Simulation summary

With r2SCAN meta-GGA, we obtain for Ta4ZnC2S in P-6m2, hexagonal a formation enthalpy of -0.64 eV per atom. With HSE06 hybrid DFT, we obtain for Y4Se3O4 in Amm2, orthorhombic a formation enthalpy of -3.02 eV per atom. Calculations on LaRu2GeP in I4mm, tetragonal with TPSS yield a formation enthalpy of -0.88 eV per atom. Calculations on TaTiSi4 in C2/m with HSE06 hybrid DFT yield a formation enthalpy of -0.39 eV per atom. Calculations on Sn2AlNbO6 in Pmm2 with HSE06 hybrid DFT yield a formation enthalpy of -2.15 eV per atom. Calculations on Li3Lu2ScTe6 in P-31m, trigonal with r2SCAN meta-GGA yield a formation enthalpy of -1.44 eV per atom. With r2SCAN meta-GGA, we obtain for Li2PbGeTe3Se in Cm, monoclinic a formation enthalpy of -0.64 eV per atom. With DFT-LDA, we obtain for AgCuSi in F-43m, cubic a formation enthalpy of 0.17 eV per atom.